Calculated properties

Crystal & Space group & Case & Method & Remark & Result & measured \\
\hline
α-MoSi$_2$ & I4/mmm & (100)-oriented surface, t$_{film}$ = 8.0 Å & AM05 & doubtful: it includes the strain energy of another functional's geometry & surface energy 2.97 J/m2 & - \\
delafossite AgInO$_2$ & R-3m & Cl-on-O substitution, on 1 of 14 sublattice sites & PBEsol & - & ΔE$_{sub}$ 2.00 eV & - \\
beta-NaFeO2-type MgSiN$_2$ & - & (100)-oriented surface, t$_{film}$ = 7.9 Å & PBE+D3 & - & valence band maximum below the vacuum level 4.59 eV & - \\
Ba$_2$TiNbO$_6$ & P4/mmm & neutral Ti on the Ba site, 30-site supercell, all Δμ = 0 relative to the elemental phases & MACE-MPA-0 (machine-learned potential) & - & defect formation enthalpy ΔH$_f$ 3.19 eV & - \\
Zn2PBr & P3m1 & - & PBE+D3(BJ) & without LO-TO splitting & ω$_{max}$(Γ) 352 cm⁻¹ & - \\
ordered In$_{0.75}$Ga$_{0.25}$Se$_{0.75}$S$_{0.25}$ & Pm & - & SevenNet-l3i5+D3(BJ) (machine-learned potential) & - & cell volume per atom 27.6 A^3/atom & - \\
Sb2S3 & C2/m & Pb substituting for Sb (3-fold site), 1 in 12 & r2SCAN+D3(BJ) & - & cell length a 14.69 Å; cell length b 3.812 Å; c lattice constant 8.988 Å; mean distance between the dopant and its 3 nearest neighbours 2.751 Å; change in average atomic volume -0.990 % & - \\
SnGeSeTe & R3m & (11-20) surface, 6.3 Å film & LDA & doubtful: it includes the strain energy of another functional's geometry & surface energy 0.58 J/m2 & - \\
FeNiB & Fmmm & (110)-oriented surface, t$_{film}$ = 3.6 Å & MACE-MPA-0 (machine-learned potential) & - & surface energy 2.37 J/m2 & - \\
Sr$_2$CaGa$_3$Ge$_3$H$_3$ & R3 & - & PW91 & - & cell volume per atom 19.2 A^3/atom & - \\
Sn2Ge6TeSSe6 & Cm & - & rVV10 & - & average nearest-neighbor distance around S (CN = 3) 2.617 Å; average nearest-neighbor distance around Te (CN = 3) 2.890 Å & - \\
D022 VAl$_3$ & I4/mmm & (100)-oriented surface, t$_{film}$ = 5.7 Å & r2SCAN & - & magnetic moment per atom 0.22 μB per atom & - \\
ordered Ta$_{0.875}$Nb$_{0.125}$C & C2/m & neutral Ta vacancy (site 1 of 4), supercell size: 32 atoms & PBEsol & - & density of states N(E) averaged over approximately E$_F$ ± 0.4 eV 0.302 states/eV per atom & - \\
In & Fm-3m & (001) surface, 9.2 Å film & LDA & - & work function φ 4.31 eV & In (tetragonal, I4/mmm): work function 4.12 eV \\
Hg₂Cd₄SeSTe₄ & C2, #5 & - & PBEsol & - & heat of formation -0.32 eV/atom & - \\
matlockite-type CaHBr & - & freestanding sheet, 1-layer slab & PBE+D3(BJ) & - & valence band maximum below the vacuum level 6.86 eV & - \\
Pt2Bi3Sb & R-3 & (0001) surface, 4.0 Å film & PBE & doubtful: it includes the strain energy of another functional's geometry & surface energy 0.31 J/m2 & - \\
α′-Ag3In & Pm-3m & Pb substituting for In, 1 in 8 & LDA & doubtful: it includes the strain energy of another functional's geometry & ΔE$_{sub}$ 0.81 eV & - \\
trigonal LiNbO$_3$ & - & (11-20)-oriented surface, t$_{film}$ = 5.1 Å & HSE06@PBE & - & valence band maximum below the vacuum level 7.52 eV & - \\
AgAsO2 & C2 & (001) surface, 18.9 Å film & SevenNet-l3i5+D3(BJ) (machine-learned potential) & - & surface energy 0.50 J/m2 & - \\
CrTaO$_4$ & Cmmm & - & PBE & - & highest spin moment of any atom 2.786 Bohr magnetons & - \\
MoGe2 & Pnma & (001) surface, 8.5 Å film & PBE & - & surface energy 2.12 J/m2 & - \\
LaBi2Pb & P4/mmm & - & PBEsol & - & compression modulus 56 GPa & - \\
ordered Mo$_{0.5}$W$_{0.5}$S$_{1.5}$Se$_{0.5}$ & P3m1 & Bi-on-Se substitution (next to 3 Mo), on 1 of 6 sublattice sites & LDA & doubtful & M$_{tot}$ per cell 0.035 Bohr magnetons; highest spin moment of any atom 0.010 Bohr magnetons & - \\